Calculated properties

With DD-RSH-CAM, we obtain for CdCN2 in R-3m (+1.6% biaxial strain in the (11-20) plane, other dimensions held) a theoretical E_g^dir of 4.296 eV.